Calculated properties

We ran r2SCAN+rVV10 on a Pmmn Cu$_{3}$Ge (100)/P-4m2 AlInP$_{2}$ (100) [zincblende (110)] junction (remark: this method failed a lab check: work of separation) and found that its interface separation energy is 1.24 J/m^2. We ran r2SCAN with HSE06 band edges on ZrSi on InP (100) (remark: this method failed a lab check: a barrier's change between two contacts on one III–V crystal; this method failed a lab check: a barrier's change between two nitrides or other such compounds on Si or Ge) and found that its Schottky barrier Φ$_{n}$ is 0.349 eV and its Schottky barrier Φ$_{p}$ is 0.987 eV.